Simulation summary

When Cu on Zn's site in wurtzite ZnO in P63mc (charge 0, spin 1/2, about Cs symmetry) is calculated with DD-PBE0 on HSE06 geometries (remark: its structure isn't quite that of the measured centre), the net spin on all the Cu atoms is 0.80 electrons, the net spin on all the O atoms is 0.19 electrons and the net spin on all the Zn atoms is 0.01 electrons.